DFT results

compound; space group; theory; result
MnInAl2; I4/mmm; WC; "DOS within ~0.2 eV of EF 0.369 states/eV per atom; mean Fermi velocity ⟨vF⟩ 3.668 10⁵ m/s; spin polarisation in the vicinity of the Fermi level 58.09 %; largest atomic spin magnetic moment 2.123 μ_B"
Sr3CaCl8; I4/mmm; DFT-HSE06; lowest optical-branch frequency at the BZ center (negative for an imaginary mode) 24.75 1/cm
ScInN2; R-3m; DFT-r2SCAN; enthalpy of formation -1.06 eV per atom
CdTiN2; R-3m; DFT-PBEsol; enthalpy of formation -0.65 eV per atom